{"compound": "monoclinic HZO (HfZrO4)", "space_group": "Pc", "system": "N interstitial, ferroelectric orthorhombic phase with alternating (001) planes of Hf and Zr, q = +2, S = 1/2, near-C1 symmetry", "method": "r2SCAN on HSE06 geometries", "total net spin on hafnium atoms [electrons]": 0.03, "total net spin on nitrogen atoms [electrons]": 0.56, "total net spin on oxygen atoms [electrons]": 0.41, "total net spin on zirconium atoms [electrons]": 0.00}
{"compound": "monoclinic hafnium oxide", "space_group": "P21/c", "system": "N interstitial neighboring the N interstitial, charge state -1, total spin 1/2, approximate point group Ci (-1)", "method": "r2SCAN on HSE06 geometries", "total net spin on hafnium atoms [electrons]": 0.20, "total net spin on nitrogen atoms [electrons]": 0.69, "total net spin on oxygen atoms [electrons]": 0.10}
{"compound": "zircon-type hafnium silicate", "system": "vacancy on the Si sublattice, q = -2, S = 1, approximate C2 symmetry", "method": "DD-PBE0 on HSE06 geometries", "remark": "this charge is never the stable one", "total net spin on hafnium atoms [electrons]": -0.02, "total net spin on oxygen atoms [electrons]": 2.00, "total net spin on silicon atoms [electrons]": 0.02}